We ran DFT-HSE06 on the Zn(Ga)-Si(Ga) associate in monoclinic gallia (charge +1, spin 1/2, on the Ga site with 4 O at a mean 1.84 Å and the Ga site with 4 O at a mean 1.84 Å, about C1 symmetry, nucleus: Zn with 4 O at 1.88 to 2.02 Å, part of the defect, 2.02 Å from the atom with the most spin) and found that its CQ(⁶⁷Zn) is -27.2 MHz, its η_EFG is 0.80, its net spin within the atom's Voronoi cell is 0.002 electrons, its s contribution to the site's PAW-sphere spin magnetisation is -0.003 electrons, its p-orbital spin population in the atom's PAW sphere is -0.005 electrons and its d contribution to the site's PAW-sphere spin magnetisation is 0.010 electrons.